Computed values

1. monocation [Bi(H2PO4)2(H2O)4]⁺ in water solution, distorted pentagonal pyramidal, singlet, ligand bound by 2 phosphoryl O, protonated at phosphoryl O ×4; ligand, in any protonation state: phosphate: B3LYP-D4/C-PCM with no outer waters distance from the most positive H to its bonded O atom 0.974 Å, vibrational ZPE 463.9 kJ mol⁻¹, Bi coordination number 6
2. aqueous [Ce(CHO2)(H2O)7]²⁺ ion, dodecahedral, doublet, ligand bound by 1 carboxyl O; ligand, in any protonation state: formate: B3LYP-D4/C-PCM with no outer waters distance from the most positive H to its bonded O atom 0.970 Å, vibrational ZPE 495.3 kJ mol⁻¹, Ce coordination number 8
3. aqueous [Cu(C8H4O4)(H2O)5] complex, octahedral, doublet, ligand bound by 1 carboxyl O; ligand, in any protonation state: phthalate: B3LYP-D4/C-PCM with no outer waters distance from the most positive H to its bonded O atom 0.972 Å, vibrational ZPE 603.4 kJ mol⁻¹, Cu coordination number 6
4. aqueous [CrO2(C4H5O6)(OH)] complex, tetrahedral, singlet, ligand bound by 1 alcohol O, protonated at alcohol O and carboxyl O ×2; ligand, in any protonation state: L-tartrate: B3LYP-D4/C-PCM with no outer waters distance from the most positive H to its bonded O atom 0.978 Å, vibrational ZPE 327.2 kJ mol⁻¹, Cr coordination number 4
5. aqueous [Co(C6H5N3)(OH)(H2O)4]²⁺ ion, octahedral, singlet, ligand bound by 1 ring N, protonated at ring N; ligand, in any protonation state: benzotriazole: B3LYP-D4/C-PCM with no outer waters distance from the most positive H to its bonded O atom 0.974 Å, vibrational ZPE 599.6 kJ mol⁻¹, Co coordination number 6
6. aqueous [Mo(C2H3O2)(H2O)5]²⁺ ion, octahedral, quartet, ligand bound by 1 carboxyl O; ligand, in any protonation state: acetate: B3LYP-D4/C-PCM with no outer waters distance from the most positive H to its bonded O atom 0.974 Å, vibrational ZPE 460.3 kJ mol⁻¹, Mo coordination number 6
7. Cu(H2PO4)3(H2O)2⁻ (aq), square pyramidal, doublet, ligand bound by 3 phosphoryl O, protonated at phosphoryl O ×6; ligand, in any protonation state: phosphate: B3LYP-D4/C-PCM with no outer waters distance from the most positive H to its bonded O atom 0.972 Å, vibrational ZPE 435.9 kJ mol⁻¹, Cu coordination number 5
8. aqueous [La(C6H4O2)(OH)(H2O)4], distorted pentagonal bipyramidal, singlet, ligand bound by 2 phenolic O; ligand, in any protonation state: catecholate: B3LYP-D4/C-PCM with no outer waters distance from the most positive H to its bonded O atom 0.971 Å, vibrational ZPE 499.7 kJ mol⁻¹, La coordination number 7
9. aqueous [WOCl(OH)4]²⁻, octahedral, doublet: B3LYP-D4/C-PCM with no outer waters distance from the most positive H to its bonded O atom 0.971 Å, vibrational ZPE 143.1 kJ mol⁻¹, W coordination number 6
10. TiF2(OH)2(H2O)2⁻ (aq), distorted octahedral, S = 1/2: B3LYP-D4/C-PCM with no outer waters distance from the most positive H to its bonded O atom 0.970 Å, vibrational ZPE 200.5 kJ mol⁻¹, Ti coordination number 6
11. aqueous [Ti(C10H14N2O8)(H2O)2]²⁺ ion, dodecahedral, singlet, ligand bound by 2 amine N and 4 carboxyl O, protonated at carboxyl O ×2; ligand, in any protonation state: ethylenediaminetetraacetate: B3LYP-D4/C-PCM with no outer waters distance from the most positive H to its bonded O atom 0.980 Å, vibrational ZPE 831.3 kJ mol⁻¹, Ti coordination number 8
12. aqueous [Co(C3H4N2)2(H2O)4]³⁺, octahedral, singlet, ligand bound by 2 ring N, protonated at ring N ×2; ligand, in any protonation state: imidazole: B3LYP-D4/C-PCM with no outer waters distance from the most positive H to its bonded O atom 0.975 Å, vibrational ZPE 669.5 kJ mol⁻¹, Co coordination number 6
13. aqueous [Fe(NO3)2(H2O)3] complex, pentagonal bipyramidal, quintet, ligand bound by 4 O; ligand, in any protonation state: nitrate: B3LYP-D4/C-PCM with no outer waters distance from the most positive H to its bonded O atom 0.972 Å, vibrational ZPE 272.9 kJ mol⁻¹, Fe coordination number 7
14. aqueous [Co(C4H5O6)(H2O)4]²⁺ ion, octahedral, singlet, ligand bound by 1 alcohol OH and 1 carboxyl O, protonated at alcohol O, carboxyl O and coordinated alcohol O; ligand, in any protonation state: L-tartrate: B3LYP-D4/C-PCM with no outer waters distance from the most positive H to its bonded O atom 0.976 Å, vibrational ZPE 554.4 kJ mol⁻¹, Co coordination number 6
15. aqueous [NbO(H2PO4)2(OH)(H2O)2] complex, distorted octahedral, singlet, ligand bound by 2 phosphoryl O, protonated at phosphoryl O ×4; ligand, in any protonation state: phosphate: B3LYP-D4/C-PCM with no outer waters distance from the most positive H to its bonded O atom 0.973 Å, vibrational ZPE 377.9 kJ mol⁻¹, Nb coordination number 6
16. aqueous [Pb(C3H2O4)(OH)(H2O)2]⁻, distorted seesaw, singlet, ligand bound by 1 carboxyl O; ligand, in any protonation state: malonate: B3LYP-D4/C-PCM with no outer waters distance from the most positive H to its bonded O atom 0.970 Å, vibrational ZPE 301.5 kJ mol⁻¹, Pb coordination number 4